Calculated properties

tetragonal Nb4N5 (I4/m, #87), r2SCAN-optimized geometry / HSE06 + Boltzmann transport with a constant mean free path (remark: the same calculation in r2SCAN missed its lab check; so anisotropic that a polycrystal's value can lie far from the mean) / Hall carrier concentration nH at 295 K (from the magnitude of the mean RH): 0.928 ×10²² cm⁻³
SrNbO3 (Pnma), r2SCAN structure, axes a < c < b / HSE06 + Boltzmann transport with a constant mean free path (remark: the same calculation in r2SCAN missed its lab check) / Hall carrier concentration nH at 295 K (from the magnitude of the mean RH): 2.03 ×10²² cm⁻³ / Hall mobility per nm of mean free path at 295 K: 2.07 cm2/V·s
tetragonal Ba5Sn3 (I4/mcm, #140), r2SCAN-optimized geometry / r²SCAN + Boltzmann transport with a constant mean free path (remark: this method missed its lab check; its Fermi surface is small, so slight doping could change this greatly; the bands' parts of the mean Hall coefficient nearly cancel, so unequal scattering could change even its sign; so anisotropic that a polycrystal's value can lie far from the mean) / Hall carrier concentration nH at 295 K (from the magnitude of the mean RH): 0.309 ×10²² cm⁻³ / Hall mobility per nm of mean free path at 295 K: 1.09 cm2/V·s
MgCu2-type YPt2, r2SCAN-optimized geometry / LAK + Boltzmann transport with a constant mean free path (remark: the same calculation in r2SCAN missed its lab check) / Hall carrier concentration nH at 295 K (from the magnitude of the mean RH): 2.54 ×10²² cm⁻³ / Hall mobility per nm of mean free path at 295 K: 1.40 cm2/V·s
hexagonal MgAu2Ga (P63/mmc, #194), r2SCAN-optimized geometry / r²SCAN + SOC + Boltzmann transport with a constant mean free path (remark: the same calculation in r2SCAN missed its lab check; so anisotropic that a polycrystal's value can lie far from the mean) / Hall carrier concentration nH at 295 K (from the magnitude of the mean RH): 1.94 ×10²² cm⁻³ / Hall mobility per nm of mean free path at 295 K: 2.19 cm2/V·s
orthorhombic La2Ni2In (Pbam, #55), structure optimized with r2SCAN, axes chosen so that b > a > c / LAK + Boltzmann transport with a constant mean free path (remark: the same calculation in r2SCAN missed its lab check; so anisotropic that a polycrystal's value can lie far from the mean) / Hall carrier concentration nH at 295 K (from the magnitude of the mean RH): 1.77 ×10²² cm⁻³ / Hall mobility per nm of mean free path at 295 K: 1.62 cm2/V·s
monoclinic Ir2Al9 (P21/c, #14), r²SCAN geometry, a < b < c setting / HSE06 + Boltzmann transport with a constant mean free path (remark: the same calculation in r2SCAN missed its lab check) / Hall carrier concentration nH at 295 K (from the magnitude of the mean RH): 2.03 ×10²² cm⁻³ / Hall mobility per nm of mean free path at 295 K: 0.987 cm2/V·s
orthorhombic YNiAl3 (Pnma, #62), after r2SCAN structural relaxation, unit cell with b < a < c / r²SCAN + SOC + Boltzmann transport with a constant mean free path (remark: the same calculation in r2SCAN missed its lab check; so anisotropic that a polycrystal's value can lie far from the mean) / Hall carrier concentration nH at 295 K (from the magnitude of the mean RH): 2.17 ×10²² cm⁻³ / Hall mobility per nm of mean free path at 295 K: 1.49 cm2/V·s
tetragonal Ca7Ni4Sn13 (P4/m, #83), r2SCAN-optimized geometry / PBEsol + Boltzmann transport with a constant mean free path (remark: the same calculation in r2SCAN missed its lab check; so anisotropic that a polycrystal's value can lie far from the mean) / Hall carrier concentration nH at 295 K (from the magnitude of the mean RH): 0.926 ×10²² cm⁻³ / Hall mobility per nm of mean free path at 295 K: 2.56 cm2/V·s
FeSi-type PdAl, r2SCAN-optimized geometry / r²SCAN + Boltzmann transport with a constant mean free path (remark: this method missed its lab check) / Hall carrier concentration nH at 295 K (from the magnitude of the mean RH): 0.872 ×10²² cm⁻³ / Hall mobility per nm of mean free path at 295 K: 3.90 cm2/V·s
La2Ir3Ge5 (Ibam), r2SCAN structure, axes c < a < b / r²SCAN + Boltzmann transport with a constant mean free path (remark: this method missed its lab check; the bands' parts of the mean Hall coefficient nearly cancel, so unequal scattering could change even its sign) / Hall carrier concentration nH at 295 K (from the magnitude of the mean RH): 1.73 ×10²² cm⁻³ / Hall mobility per nm of mean free path at 295 K: 1.09 cm2/V·s
hexagonal Zr3Al3C5 (P63/mmc, #194), r2SCAN-optimized geometry / r²SCAN + Boltzmann transport with a constant mean free path (remark: this method missed its lab check; so anisotropic that a polycrystal's value can lie far from the mean; numerically unsure, as it hardly conducts in one direction) / Hall carrier concentration nH at 295 K (from the magnitude of the mean RH): 1.19 ×10²² cm⁻³
rhombohedral La3Ir2 (R-3, #148), r2SCAN-optimized geometry / r²SCAN + SOC + Boltzmann transport with a constant mean free path (remark: the same calculation in r2SCAN missed its lab check; the structure isn't fully relaxed) / Hall carrier concentration nH at 295 K (from the magnitude of the mean RH): 2.79 ×10²² cm⁻³ / Hall mobility per nm of mean free path at 295 K: 0.606 cm2/V·s
tetragonal La2Rh2In (P4/mbm, #127), r2SCAN-optimized geometry / r²SCAN + Boltzmann transport with a constant mean free path (remark: this method missed its lab check) / Hall carrier concentration nH at 295 K (from the magnitude of the mean RH): 1.57 ×10²² cm⁻³ / Hall mobility per nm of mean free path at 295 K: 1.66 cm2/V·s
Y5Ir2 (C2/c), r2SCAN structure, axes b < c < a / PBEsol + Boltzmann transport with a constant mean free path (remark: the same calculation in r2SCAN missed its lab check) / Hall carrier concentration nH at 295 K (from the magnitude of the mean RH): 2.44 ×10²² cm⁻³ / Hall mobility per nm of mean free path at 295 K: 0.929 cm2/V·s
monoclinic Ca5Au4 (P21/c, #14), structure optimized with r2SCAN, axes chosen so that b > a > c / HSE06 + Boltzmann transport with a constant mean free path (remark: the same calculation in r2SCAN missed its lab check) / Hall carrier concentration nH at 295 K (from the magnitude of the mean RH): 6.56 ×10²² cm⁻³ / Hall mobility per nm of mean free path at 295 K: 0.387 cm2/V·s
rhombohedral ZrCo3B2 (R-3m, #166), r2SCAN-optimized geometry / r²SCAN + SOC + Boltzmann transport with a constant mean free path (remark: the same calculation in r2SCAN missed its lab check; so anisotropic that a polycrystal's value can lie far from the mean) / Hall carrier concentration nH at 295 K (from the magnitude of the mean RH): 4.36 ×10²² cm⁻³ / Hall mobility per nm of mean free path at 295 K: 0.823 cm2/V·s
tetragonal TlCu4S3 (P4/mmm, #123), r2SCAN-optimized geometry / LAK + Boltzmann transport with a constant mean free path (remark: the same calculation in r2SCAN missed its lab check; so anisotropic that a polycrystal's value can lie far from the mean) / Hall carrier concentration nH at 295 K (from the magnitude of the mean RH): 0.923 ×10²² cm⁻³ / Hall mobility per nm of mean free path at 295 K: 2.34 cm2/V·s
monoclinic calcium diantimonide (CaSb2) (P21/m, #11), after r2SCAN structural relaxation, unit cell with b < a < c / r²SCAN + Boltzmann transport with a constant mean free path (remark: this method missed its lab check; without dispersion, so weakly bound layers or chains may lie too far apart; the bands' parts of the mean Hall coefficient nearly cancel, so unequal scattering could change even its sign; so anisotropic that a polycrystal's value can lie far from the mean) / Hall carrier concentration nH at 295 K (from the magnitude of the mean RH): 0.750 ×10²² cm⁻³ / Hall mobility per nm of mean free path at 295 K: 1.20 cm2/V·s
hexagonal YPtP (P-6m2, #187), r2SCAN-optimized geometry / LAK + Boltzmann transport with a constant mean free path (remark: the same calculation in r2SCAN missed its lab check) / Hall carrier concentration nH at 295 K (from the magnitude of the mean RH): 1.90 ×10²² cm⁻³ / Hall mobility per nm of mean free path at 295 K: 1.76 cm2/V·s
cubic Pt3Bi2Se2 (I213, #199), r2SCAN-optimized geometry / r²SCAN + Boltzmann transport with a constant mean free path (remark: this method missed its lab check; the bands' parts of the mean Hall coefficient nearly cancel, so unequal scattering could change even its sign) / Hall carrier concentration nH at 295 K (from the magnitude of the mean RH): 3.13 ×10²² cm⁻³ / Hall mobility per nm of mean free path at 295 K: 0.612 cm2/V·s
tetragonal Ti2ReB2 (P4/mbm, #127), r2SCAN-optimized geometry / PBEsol + Boltzmann transport with a constant mean free path (remark: the same calculation in r2SCAN missed its lab check; so anisotropic that a polycrystal's value can lie far from the mean) / Hall carrier concentration nH at 295 K (from the magnitude of the mean RH): 5.87 ×10²² cm⁻³ / Hall mobility per nm of mean free path at 295 K: 0.590 cm2/V·s
cubic MgAg2In (Fm-3m, #225), r2SCAN-optimized geometry / r²SCAN + Boltzmann transport with a constant mean free path (remark: this method missed its lab check; the lattice has imaginary phonons at 295 K in one or more functionals) / Hall carrier concentration nH at 295 K (from the magnitude of the mean RH): 2.66 ×10²² cm⁻³ / Hall mobility per nm of mean free path at 295 K: 1.94 cm2/V·s
tetragonal SrNiSi3 (I4mm, #107), r2SCAN-optimized geometry / LAK + Boltzmann transport with a constant mean free path (remark: the same calculation in r2SCAN missed its lab check) / Hall carrier concentration nH at 295 K (from the magnitude of the mean RH): 6.23 ×10²² cm⁻³ / Hall mobility per nm of mean free path at 295 K: 0.642 cm2/V·s